revPBE gives W substituting for Nb in Hf2NbN3 (P-3m1) (1 in 4) a density of states within about 0.4 eV of the Fermi level of 0.348 states/eV per atom.
DFT-PBEsol predicts that Bi substituting for W (next to 2 Ta and 6 W) in Ta2W3Mo (Cmm2) (8.33% Bi) has a density of states within about 0.4 eV of the Fermi level of 0.624 states/eV per atom.
rSCAN predicts that Al₂Hf (Fd3̄m, No. 227) has a density of states within about 0.4 eV of the Fermi level of 0.333 states/eV per atom.
DFT-PBE gives V_Ni[0] (site 1 of 3) in Ni₃PtSi₄ (Pmc2₁, No. 26) (32-atom cell) a density of states within about 0.4 eV of the Fermi level of 0.300 states/eV per atom.
DFT (LDA) predicts that SSe₇TiZr₃ (P3m1, No. 156) has a density of states within about 0.4 eV of the Fermi level of 0.223 states/eV per atom.
DFT-PBEsol gives Au substituting for Pt in MoPt (Pmma) (6.25% Au) (remark: doubtful: the average over energy may be far from the value at the Fermi level itself, and can even change the other way) a density of states within about 0.4 eV of the Fermi level of 0.692 states/eV per atom.
DFT (LDA) predicts that Au₆CdIn₆Pd₁₁Sn₆ (P31m, No. 157) has a density of states within about 0.4 eV of the Fermi level of 0.383 states/eV per atom.
DFT-PBEsol gives As_Si (next to 2 Ge, 4 Si, 3 Ti and 3 W) in Ge₂Si₆Ti₅W₃ (Pmm2, No. 25) (16.7% As) a density of states within about 0.4 eV of the Fermi level of 0.496 states/eV per atom.
DFT-r2SCAN predicts that NbS₈TaV₂ (Immm, No. 71) has a density of states within about 0.4 eV of the Fermi level of 0.618 states/eV per atom.
rVV10 gives rock-salt ZrN (Fm-3m) a density of states within about 0.4 eV of the Fermi level of 0.339 states/eV per atom.
optB88-vdW predicts that N_C in C₂Cu₂MgZr (P4/mmm, No. 123) (12.5% N) has a density of states within about 0.4 eV of the Fermi level of 0.457 states/eV per atom.
vdW-DF2 gives BaSi₄Sr (I4̄m2, No. 119) a density of states within about 0.4 eV of the Fermi level of 0.306 states/eV per atom.
DFT-PBEsol predicts that a neutral Hf vacancy in HfZrCN (R3m) (28-atom cell) has a density of states within about 0.4 eV of the Fermi level of 0.173 states/eV per atom.
DFT-PBE gives Cl_Se in As₃SeZr₂ (P4mm, No. 99) (1 in 4) a density of states within about 0.4 eV of the Fermi level of 0.281 states/eV per atom.
DFT-PBE gives MgCu2 (Fd-3m) a density of states within about 0.4 eV of the Fermi level of 0.378 states/eV per atom.
optB86b-vdW gives Sn substituting for In (site 5 of 5) in Au4In7Bi (Amm2) (7.14% Sn) a density of states within about 0.4 eV of the Fermi level of 0.382 states/eV per atom.
optB88-vdW gives Ga_Al (site 1 of 2) in Al₄CN₃Ti₈ (P3̄m1, No. 164) (25% Ga) a density of states within about 0.4 eV of the Fermi level of 0.445 states/eV per atom.
DFT-PBE predicts that dinickel boride (I4/mcm, No. 140) has a density of states within about 0.4 eV of the Fermi level of 0.640 states/eV per atom.
DFT-PBEsol predicts that Al_Ni[0] in Al₂CoNi (P2₁, No. 4) (32-atom cell) has a density of states within about 0.4 eV of the Fermi level of 0.623 states/eV per atom.
optB86b-vdW predicts that Nᵢ[0] in rock-salt titanium nitride (Fm3̄m, No. 225) (54-atom cell) has a density of states within about 0.4 eV of the Fermi level of 0.384 states/eV per atom.
AM05 predicts that tetragonal LaC2 (I4/mmm) has a density of states within about 0.4 eV of the Fermi level of 0.339 states/eV per atom.
DFT-PBEsol predicts that Pd substituting for Co in NiCo2S4 (I41/amd) (1 in 8) has a density of states within about 0.4 eV of the Fermi level of 0.505 states/eV per atom.
vdW-DF-cx predicts that a neutral C interstitial in Hf2InC MAX phase (P63/mmc) (32-atom cell) has a density of states within about 0.4 eV of the Fermi level of 0.366 states/eV per atom.
DFT-r2SCAN predicts that CGe₃Si₆Sn₂ (Cm, No. 8) has a density of states within about 0.4 eV of the Fermi level of 0.150 states/eV per atom.
AM05 gives CuLiS₈Ti₄ (F4̄3m, No. 216) (remark: doubtful) a density of states within about 0.4 eV of the Fermi level of 0.469 states/eV per atom.
r2SCAN+SOC predicts that STaTe (I4̄m2, No. 119) (remark: doubtful) has a density of states within about 0.4 eV of the Fermi level of 0.603 states/eV per atom.
DFT-r2SCAN gives Nb_V[0] in C₂NbV (P6̄m2, No. 187) (36-atom cell) a density of states within about 0.4 eV of the Fermi level of 0.538 states/eV per atom, a spin polarisation near the Fermi level of 10.62 % and a largest spin moment on one atom of 0.641 μB.
DFT-PBE predicts that AgSe₃ (Im3̄m, No. 229) (remark: doubtful) has a density of states within about 0.4 eV of the Fermi level of 0.486 states/eV per atom.
SCAN gives Ag₆SnZn (Pmm2, No. 25) a density of states within about 0.4 eV of the Fermi level of 0.277 states/eV per atom.
vdW-DF-C09 gives Ti2WNbSi4 (Pmm2) a density of states within about 0.4 eV of the Fermi level of 0.491 states/eV per atom.
DFT (LDA) predicts that Ru₂SiZn (P4/mmm, No. 123) has a density of states within about 0.4 eV of the Fermi level of 0.742 states/eV per atom.
DFT-PBE predicts that Alᵢ[0] in Al₆LaY (P6̄m2, No. 187) (48-atom cell) has a density of states within about 0.4 eV of the Fermi level of 0.297 states/eV per atom.